orthorhombic WRu4Al3 (space group Cmmm) by SG4 -> D(E) averaged from about 0.4 eV below to about 0.4 eV above E_F 0.328 states/eV per atom
ScGeSbSe4 (space group R3m) by rev-vdW-DF2 (remark: doubtful: the gap is so narrow that the bands may be crossed or inverted) -> theoretical minimum direct band gap 0.224 eV
orthorhombic molybdenum mononitride (space group Pnma), -0.8% uniaxial strain along [001] by MGGAC -> D(E) averaged from about 0.2 eV below to about 0.2 eV above E_F 0.365 states/eV per atom
CeNi3B2 (space group P6/mmm) by RPA@r2SCAN (remark: doubtful: it includes the strain energy of another functional's geometry) -> ΔH_f -0.35 eV/atom
ZrNbGa4 (space group P6/mmm) by rev-vdW-DF2 (remark: doubtful: it includes the strain energy of another functional's geometry) -> ΔH_f -0.23 eV/atom
cubic Ni7Mg (space group Fm-3m) by PET-OMat-S (machine-learned potential) -> V/N 11.3 Å3/atom
LaCrH6 (space group R-3m) by BLYP (remark: doubtful: it relaxed to a cell whose proportions differ from the given one's by over 8%) -> V/N 10.2 Å3/atom
MgZn4SSe4 (space group R3m) by hybrid DFT (HSE06) -> theoretical bandgap energy 2.60 eV
rhombohedral yttrium orthoferrite (space group R-3c) by DFT (PBEsol) -> net magnetic moment μ 0.54 μ_B/atom
orthorhombic K2AgCl (space group Cmcm), +4.5% shear strain between [001] and [100] by DFT (r2SCAN) -> strain energy per atom 2.620 meV/atom, stress in shear 0.549 GPa
hexagonal LiZrPd2 (space group P63/mmc) by DFT (r2SCAN) -> D(E) averaged from about 0.2 eV below to about 0.2 eV above E_F 0.472 states/eV per atom, arithmetic mean of the Voigt and Reuss shear moduli 42.34 GPa, Hill-averaged Young's modulus 113.7 GPa, C11 162.8 GPa, C12 88.57 GPa, C13 91.15 GPa
orthorhombic CoFe7B4 (space group Amm2), at 9 GPa by DFT (PBEsol) -> V/N 8.3 Å3/atom
triclinic C6H6N2O2Te (space group P-1), at 1 GPa by rVV10 -> frequency of the lowest Γ-point optical mode (negative values denote imaginary frequencies) 38.65 1/cm
Ag2TcF6 (space group P-3m1) by PET-MAD-S 1.6 (machine-learned potential) -> frequency of the lowest Γ-point optical mode (negative values denote imaginary frequencies) -92.69 1/cm
monoclinic Rb2LaInO4 (space group P2/m) by DFT (r2SCAN) -> m_h* (harmonic average over directions) 1.499 mₑ, arithmetic mean of the Voigt and Reuss shear moduli 39.03 GPa, Hill-averaged Young's modulus 101.1 GPa, ν_VRH 0.295, longitudinal sound velocity v_l (polycrystalline) 4.830 km s⁻¹
Eu3MgPt4 (space group P4/mmm) by DFT (PBEsol) -> net magnetic moment μ 2.52 μ_B/atom